DFT results

* tetragonal SrLaBiTe in P4/mmm, no. 123, temperature: 300: HSE06 hybrid DFT κ$_L$ along c at 300 K (HSE06, phonon BTE) 7.52 W m-1 K-1